Computed values

At the PBEsol level, SrCaCu2P2 (P-3m1) (remark: doubtful: it relaxed to a cell whose proportions differ from the given one's by over 8%) shows a density of states within about 0.4 eV of the Fermi level of 0.190 states/eV per atom.